{"compound": "aqueous cleavage of the Zn-O bond of Zn(OH)(H2O)2-OSn(OH)3 (a cluster model of an oxide of In, Ga, Zn or Sn, such as IGZO or ITO) by water", "system": "model with 3 extra explicit waters, bond hydrolysis in pure water", "method": "ωB97M-V/SMD//B3LYP-D4", "remark": "this method missed its lab check; includes the metal's uptake of water; the metal may hold too few waters; forms with a further bridge, which can be much lower, were left out", "ΔE_elec of the reactant complex vs. separated reactants [kJ mol⁻¹]": -161.3}
{"compound": "Si–N bond-breaking step in the wet etching of SiCN (modeled by the Si(CH3)(NH2)2-NHSiH3 cluster) by aqueous HO2⁻ with retention of the etchant's O–O bond", "system": "plus 3 explicit H2O, etchant conc. 1 M, proceeding associatively", "method": "ωB97M-V/SMD//B3LYP-D4", "remark": "this method missed its lab check", "ΔE_elec of the reactant complex vs. separated reactants [kJ mol⁻¹]": -45.0, "electronic energy of the Si–O bond-forming first transition state with respect to the separated reactants [kJ mol⁻¹]": -25.7, "electronic energy of the first intermediate (adduct) relative to the separated reactants [kJ mol⁻¹]": -30.0, "ΔE(TS2, H transfer) relative to separated reactants [kJ mol⁻¹]": 3.0, "electronic energy of the adduct intermediate IM2 with respect to the separated reactants [kJ mol⁻¹]": -8.6, "electronic energy of the third saddle point (Si-N breaking) relative to the separated-reactant limit [kJ mol⁻¹]": -2.3}
{"compound": "the aqueous cleavage of the Ge-Si bond of GeH2(OH)-SiH3 (a cluster model of SiGe) by acid hydrolysis with H3O⁺", "system": "3 further explicit waters, etchant at 1 mol/L, direct path with no adduct", "method": "ωB97M-V/SMD//B3LYP-D4", "remark": "this method missed its lab check; probably too high, as the hydronium must stay beside the bond", "ΔE_elec of the reactant complex vs. separated reactants [kJ mol⁻¹]": -41.6, "E_rel(TS) vs. separated reactants, Ge-O forming, Ge-Si breaking, 4 H transferred [kJ mol⁻¹]": 142.4, "electronic energy of the exit-channel complex relative to the separated-reactant asymptote [kJ mol⁻¹]": -51.0}
{"compound": "Ge-O bond breaking in the cluster Ge(GeH3)2(OH)-OGeH3, modelling the native oxide of germanium, by HCl in aqueous solution", "system": "3 additional explicit water molecules, 1 M preassociated etchant, associative pathway", "method": "ωB97M-V/SMD//B3LYP-D4", "remark": "this method missed its lab check", "ΔE_elec of the reactant complex vs. separated reactants [kJ mol⁻¹]": -57.8, "TS1 electronic energy relative to infinitely separated reactants (Ge-Cl bond forming, H transferring) [kJ mol⁻¹]": -38.6, "electronic energy ΔE of the addition intermediate referenced to the free reactants [kJ mol⁻¹]": -57.8, "electronic energy of the germanium–oxygen bond cleavage transition state (TS2) referenced to the infinitely separated reactants [kJ mol⁻¹]": -53.5, "electronic energy of the exit-channel complex relative to the separated-reactant asymptote [kJ mol⁻¹]": -66.3}
{"compound": "NH4⁺-assisted cleavage by F⁻ of the Si–N bond in a Si(CH3)3-NHSiH3 cluster representing SiCN in water", "system": "3 additional explicit water molecules, 1 M preassociated etchant, associative pathway", "method": "ωB97M-V/SMD//B3LYP-D4", "remark": "this method missed its lab check", "ΔE_elec of the reactant complex vs. separated reactants [kJ mol⁻¹]": -33.7, "electronic energy of the Si–F bond-forming first transition state with respect to the separated reactants [kJ mol⁻¹]": 21.2, "electronic energy ΔE of the addition intermediate referenced to the free reactants [kJ mol⁻¹]": -0.7, "electronic energy of the silicon–nitrogen bond cleavage transition state (TS2) referenced to the infinitely separated reactants [kJ mol⁻¹]": 5.0, "electronic energy of the exit-channel complex relative to the separated-reactant asymptote [kJ mol⁻¹]": -45.7}
{"compound": "the aqueous cleavage of the Si-Si bond of SiF-Si at a corner of a ten-atom cage cut from silicon and capped with H, as on a (111) face (a cluster model of silicon) by water (helped by H3PO4)", "system": "3 further explicit waters, etchant at 1 mol/L, associative path", "method": "ωB97M-V/SMD//B3LYP-D4", "remark": "this method missed its lab check", "ΔE_elec of the reactant complex vs. separated reactants [kJ mol⁻¹]": -33.0, "electronic energy of the Si–O bond-forming first transition state with respect to the separated reactants [kJ mol⁻¹]": 24.2, "electronic energy ΔE of the addition intermediate referenced to the free reactants [kJ mol⁻¹]": 17.6, "ΔE_TS2 vs. isolated reactants, Si-Si scission + 2 H transfers [kJ mol⁻¹]": 55.7, "electronic energy of the exit-channel complex relative to the separated-reactant asymptote [kJ mol⁻¹]": -103.7}
{"compound": "aqueous-phase oxidation of Si(GeH3)(OH)2-GeH3 (a model cluster for SiGe) with H2O2 at the Si-Ge bond", "system": "1 M etchant, +6 explicit H2O, multi-step oxidation", "method": "ωB97M-V/SMD//B3LYP-D4", "remark": "this method missed its lab check", "ΔE_elec of the reactant complex vs. separated reactants [kJ mol⁻¹]": -51.6, "TS1 electronic energy relative to infinitely separated reactants (Si-O bond forming, H transferring) [kJ mol⁻¹]": 6.0, "electronic energy ΔE of the addition intermediate referenced to the free reactants [kJ mol⁻¹]": -3.5, "electronic energy of the second transition state relative to the separated reactants (Ge-O forms, Si-Ge breaks, O-O breaks and 2 H transfers) [kJ/mol]": 20.6, "electronic energy of the exit-channel complex relative to the separated-reactant asymptote [kJ mol⁻¹]": -524.2}
{"compound": "aqueous reaction in which a water molecule, assisted by HF, cleaves the Si-F bond of Si(OH)F2-F", "system": "plus 3 explicit H2O, etchant conc. 1 M, proceeding associatively", "method": "ωB97M-V/SMD//B3LYP-D4", "remark": "this method missed its lab check", "ΔE_elec of the reactant complex vs. separated reactants [kJ mol⁻¹]": -30.8}
{"compound": "Ga–N bond cleavage in Ga(OH)2(H2O)-NHGa(OH)2(H2O) (a cluster model of GaN) by HBr in aqueous solution", "system": "3 extra explicit H2O, [preassociated etchant] = 1 M, via initial coordination of the entering group to the metal", "method": "ωB97M-V/SMD//B3LYP-D4", "remark": "this method missed its lab check; includes the metal's uptake of water; the metal may hold too few waters; forms with a further bridge, which can be much lower, were left out", "ΔE_elec of the reactant complex vs. separated reactants [kJ mol⁻¹]": -107.4}
{"compound": "the aqueous cleavage of the Si-Sn bond of SiH2(OH)-SnH3 (a cluster model of SiGeSn) by HF2⁻", "system": "3 further explicit waters, etchant at 1 mol/L, associative path", "method": "ωB97M-V/SMD//B3LYP-D4", "remark": "this method missed its lab check", "ΔE_elec of the reactant complex vs. separated reactants [kJ mol⁻¹]": -34.9, "electronic energy of the first intermediate (adduct) relative to the separated reactants [kJ mol⁻¹]": -30.5, "electronic energy of the silicon–tin bond cleavage transition state (TS2) referenced to the infinitely separated reactants [kJ mol⁻¹]": -33.7, "electronic energy of IM2 (bond cleaved, new group attached to the centre) with respect to the isolated reactants [kJ mol⁻¹]": -67.2, "TS3 ΔEel vs. isolated reactants (Si-F forming, H transfer) [kJ mol⁻¹]": -52.2, "relative electronic energy of the third intermediate, post-cleavage with a new group bonded to the central atom, referenced to the infinitely separated reactants [kJ mol⁻¹]": -76.5}
{"compound": "aqueous cleavage of the Si-C bond of Si(OH)F2-CH2SiH3 (a cluster model of SiC or SiCO) by water (helped by ethylenediamine)", "system": "plus 3 explicit H2O, etchant conc. 1 M, proceeding associatively", "method": "ωB97M-V/SMD//B3LYP-D4", "remark": "this method missed its lab check", "ΔE_elec of the reactant complex vs. separated reactants [kJ mol⁻¹]": -70.4, "TS1 electronic energy relative to infinitely separated reactants (Si-O bond forming, H transferring) [kJ mol⁻¹]": -17.8, "electronic energy ΔE of the addition intermediate referenced to the free reactants [kJ mol⁻¹]": -89.1, "electronic energy of the second transition state (Si–C bond breaking with 2 hydrogen transfers) with respect to the isolated reactants [kJ mol⁻¹]": 48.0, "electronic energy of the exit-channel complex relative to the separated-reactant asymptote [kJ mol⁻¹]": -153.5}
{"compound": "the aqueous cleavage of the Zr-O bond of ZrF3-OSi(OH)3 (a cluster model of a silicate of Zr) by F⁻", "system": "3 further explicit waters, etchant at 1 mol/L, a path on which the metal first binds the new group", "method": "ωB97M-V/SMD//B3LYP-D4", "remark": "this method missed its lab check; includes the metal's uptake of water; the metal may hold too few waters; forms with a further bridge, which can be much lower, were left out", "ΔE_elec of the reactant complex vs. separated reactants [kJ mol⁻¹]": -169.5, "electronic energy of the Zr–F bond-forming first transition state with respect to the separated reactants [kJ mol⁻¹]": -142.5, "ΔE_elec of Int1 (incoming non-aqua ligand coordinated to the metal, bond not yet cleaved) relative to infinitely separated reactants [kJ mol⁻¹]": -194.2, "second-step (2 H transfers) transition-state electronic energy relative to the reactants at infinite separation [kJ mol⁻¹]": -140.4, "electronic energy change from separated reactants to the second intermediate, in which the metal has gained a ligand other than water and the bond is still intact [kJ mol⁻¹]": -160.0, "electronic energy of the exit-channel complex relative to the separated-reactant asymptote [kJ mol⁻¹]": -167.4}
{"compound": "acidic Ge–N hydrolysis of GeF3-NH2 (oxidized Ge nitride surface cluster) with H3O⁺(aq)", "system": "plus 3 explicit H2O, etchant conc. 1 M, proceeding associatively", "method": "ωB97M-V/SMD//B3LYP-D4", "remark": "this method missed its lab check", "ΔE_elec of the reactant complex vs. separated reactants [kJ mol⁻¹]": -27.6, "electronic energy of the Ge–O bond-forming first transition state with respect to the separated reactants [kJ mol⁻¹]": -25.5, "electronic energy of the first intermediate (adduct) relative to the separated reactants [kJ mol⁻¹]": -63.0, "ΔE(TS2, H transfer) relative to separated reactants [kJ mol⁻¹]": -60.4, "electronic energy of the adduct intermediate IM2 with respect to the separated reactants [kJ mol⁻¹]": -91.2, "electronic energy of TS3 (Ge–O bond formation) relative to separated reactants [kJ mol⁻¹]": -83.9}
{"compound": "peracetic-acid-mediated oxidation of the Si-C linkage of Si(OH)F2-CH3 (cluster model of low-k OSG) in water", "system": "1 M etchant, +3 explicit H2O, multi-step oxidation", "method": "ωB97M-V/SMD//B3LYP-D4", "remark": "this method missed its lab check", "ΔE_elec of the reactant complex vs. separated reactants [kJ mol⁻¹]": -32.9, "electronic energy of the first transition state relative to the separated reactants (2 Si-O bonds form and 3 H transfers) [kJ/mol]": 41.5, "electronic energy ΔE of the addition intermediate referenced to the free reactants [kJ mol⁻¹]": -13.6, "electronic energy of the exit-channel complex relative to the separated-reactant asymptote [kJ mol⁻¹]": -374.1}
{"compound": "cleavage of the Ti–O bond of the titanium silicate cluster model Ti(OSiH3)2(OH)-OSiH3 by OH⁻ in water", "system": "extra explicit H2O: 3, etchant: 1 mol/L, reaction type: hydrolysis", "method": "ωB97M-V/SMD//B3LYP-D4", "remark": "this method missed its lab check; includes the metal's uptake of water; the metal may hold too few waters; forms with a further bridge, which can be much lower, were left out", "ΔE_elec of the reactant complex vs. separated reactants [kJ mol⁻¹]": -126.9, "classical barrier height for Ti–O bond rupture relative to separated reactants [kJ mol⁻¹]": -94.7, "electronic energy of the exit-channel complex relative to the separated-reactant asymptote [kJ mol⁻¹]": -104.0}
{"compound": "aqueous cleavage of the Si-N bond of Si(SiH3)3-NHSiH3 (a cluster model of silicon-rich nitride) by water", "system": "model with 3 extra explicit waters, reacting associatively in pure water", "method": "ωB97M-V/SMD//B3LYP-D4", "remark": "this method missed its lab check", "ΔE_elec of the reactant complex vs. separated reactants [kJ mol⁻¹]": -26.9, "E_elec rel. to isolated reactants (TS1, Si-O formation, 2 × H transfer) [kJ mol⁻¹]": 53.1, "electronic energy ΔE of the addition intermediate referenced to the free reactants [kJ mol⁻¹]": 46.4, "electronic energy ΔEel of the second TS (H transfer with rupture of the Si–N bond) referenced to the infinitely separated reactants [kJ mol⁻¹]": 48.1, "electronic energy of the exit-channel complex relative to the separated-reactant asymptote [kJ mol⁻¹]": -52.5}
{"compound": "Si–O bond cleavage in Si(OH)2F-OSi(OH)3 (a cluster model of SiO2) by HF in aqueous solution", "system": "no extra explicit H2O, [etchant] = 1 M, associative mechanism", "method": "ωB97M-V/SMD//B3LYP-D4", "remark": "this method missed its lab check", "ΔE_elec of the reactant complex vs. separated reactants [kJ mol⁻¹]": -35.4, "TS1 electronic energy relative to infinitely separated reactants (Si-F bond forming, H transferring) [kJ mol⁻¹]": 42.8, "electronic energy ΔE of the addition intermediate referenced to the free reactants [kJ mol⁻¹]": -47.5, "electronic energy ΔEel of the second TS (H transfer with rupture of the Si–O bond) referenced to the infinitely separated reactants [kJ mol⁻¹]": 55.0, "electronic energy of the exit-channel complex relative to the separated-reactant asymptote [kJ mol⁻¹]": -50.4}
{"compound": "the aqueous cleavage of the Si-O bond of Si(NH2)(OH)2-OSiH3 (a cluster model of silicon oxynitride) by H2PO4⁻", "system": "3 further explicit waters, etchant at 1 mol/L, associative path", "method": "ωB97M-V/SMD//B3LYP-D4", "remark": "this method missed its lab check", "ΔE_elec of the reactant complex vs. separated reactants [kJ mol⁻¹]": -57.1, "TS1 electronic energy relative to infinitely separated reactants (Si-O bond forming, H transferring) [kJ mol⁻¹]": -37.0, "electronic energy ΔE of the addition intermediate referenced to the free reactants [kJ mol⁻¹]": -110.7, "electronic energy ΔEel of the second TS (H transfer with rupture of the Si–O bond) referenced to the infinitely separated reactants [kJ mol⁻¹]": -35.4, "electronic energy of the exit-channel complex relative to the separated-reactant asymptote [kJ mol⁻¹]": -37.2}
{"compound": "the aqueous cleavage of the Si-O bond of Si(OH)3-OAl(OH)2(H2O) (a cluster model of a silicate of Al) by HF2⁻", "system": "3 further explicit waters, etchant at 1 mol/L, associative path", "method": "ωB97M-V/SMD//B3LYP-D4", "remark": "this method missed its lab check; includes the metal's uptake of water; the metal may hold too few waters; forms with a further bridge, which can be much lower, were left out", "ΔE_elec of the reactant complex vs. separated reactants [kJ mol⁻¹]": -113.7, "electronic energy of the Si–F bond-forming first transition state with respect to the separated reactants [kJ mol⁻¹]": -68.2, "electronic energy of the first intermediate (adduct) relative to the separated reactants [kJ mol⁻¹]": -69.5}
{"compound": "Si-N bond breaking in silicon nitride (modeled by the cluster Si(NHSiH3)F2-NHSiH3) by an aqueous etchant of HF plus HCl", "system": "3 additional explicit water molecules, 1 M preassociated etchant, associative pathway", "method": "ωB97M-V/SMD//B3LYP-D4", "remark": "this method missed its lab check", "ΔE_elec of the reactant complex vs. separated reactants [kJ mol⁻¹]": -35.2, "TS1 electronic energy relative to infinitely separated reactants (Si-F bond forming, H transferring) [kJ mol⁻¹]": -26.1, "electronic energy of the first intermediate (adduct) relative to the separated reactants [kJ mol⁻¹]": -96.8, "electronic energy of the adduct intermediate IM2 with respect to the separated reactants [kJ mol⁻¹]": -96.9, "second-step (2 H transfers) transition-state electronic energy relative to the reactants at infinite separation [kJ mol⁻¹]": -75.1, "electronic energy change from the isolated reactants to intermediate 3 (adduct) [kJ mol⁻¹]": -92.6}
{"compound": "the aqueous cleavage of the Cd-S bond of Cd(OH)(H2O)2-SH (a cluster model of CdS) by HBr", "system": "3 further explicit waters, etchant at 1 mol/L, its parts already together, a path on which the metal first binds the new group", "method": "ωB97M-V/SMD//B3LYP-D4", "remark": "this method missed its lab check; includes the metal's uptake of water; the metal may hold too few waters", "ΔE_elec of the reactant complex vs. separated reactants [kJ mol⁻¹]": -148.3, "electronic energy of the Cd–Br bond-forming first transition state with respect to the separated reactants [kJ mol⁻¹]": -139.9, "Eel(intermediate) − Eel(separated reactants) with the bond intact and a new non-H2O ligand on the metal [kJ mol⁻¹]": -169.9, "electronic energy of the cadmium–sulfur bond cleavage transition state (TS2) referenced to the infinitely separated reactants [kJ mol⁻¹]": -108.7, "electronic energy of the exit-channel complex relative to the separated-reactant asymptote [kJ mol⁻¹]": -109.0}
{"compound": "HF2⁻-induced Ge–Ge cleavage of Ge(OH)F2-GeH3 in water (cluster model for Ge)", "system": "plus 3 explicit H2O, etchant conc. 1 M, proceeding associatively", "method": "ωB97M-V/SMD//B3LYP-D4", "remark": "this method missed its lab check", "ΔE_elec of the reactant complex vs. separated reactants [kJ mol⁻¹]": -41.1, "electronic energy of the first intermediate (adduct) relative to the separated reactants [kJ mol⁻¹]": -66.4, "electronic energy of the second transition state relative to the separated reactants (Ge-F forms and 3 H transfers) [kJ/mol]": -26.8, "electronic energy of the adduct intermediate IM2 with respect to the separated reactants [kJ mol⁻¹]": -68.5, "electronic energy of the third transition state relative to the separated reactants (Ge-Ge breaks and H transfer) [kJ/mol]": 62.8, "relative electronic energy of the third intermediate, post-cleavage with a new group bonded to the central atom, referenced to the infinitely separated reactants [kJ mol⁻¹]": 50.6}
{"compound": "Ti-O bond breaking by HF(aq) plus H3O⁺(aq) in TiO2 modeled as a TiF3-OTi(OH)3 cluster", "system": "3 extra explicit H2O, [preassociated etchant] = 1 M, via initial coordination of the entering group to the metal", "method": "ωB97M-V/SMD//B3LYP-D4", "remark": "this method missed its lab check; includes the metal's uptake of water; the metal may hold too few waters; forms with a further bridge, which can be much lower, were left out", "ΔE_elec of the reactant complex vs. separated reactants [kJ mol⁻¹]": -143.7, "electronic energy of the exit-channel complex relative to the separated-reactant asymptote [kJ mol⁻¹]": -157.7}
{"compound": "Si-N bond breaking by acid hydrolysis (H3O⁺ in water, Si3N4 cluster model SiF3-N(SiH3)2)", "system": "plus 2 explicit H2O, etchant conc. 1 M, proceeding associatively", "method": "ωB97M-V/SMD//B3LYP-D4", "remark": "this method missed its lab check", "ΔE_elec of the reactant complex vs. separated reactants [kJ mol⁻¹]": -20.8, "electronic energy of the Si–O bond-forming first transition state with respect to the separated reactants [kJ mol⁻¹]": -0.6, "electronic energy of the first intermediate (adduct) relative to the separated reactants [kJ mol⁻¹]": -10.1, "ΔE(TS2, H transfer) relative to separated reactants [kJ mol⁻¹]": 9.1, "electronic energy of the adduct intermediate IM2 with respect to the separated reactants [kJ mol⁻¹]": -16.5, "electronic energy ΔE of the third TS (transfer of H) measured from the isolated reactants [kJ mol⁻¹]": -20.7}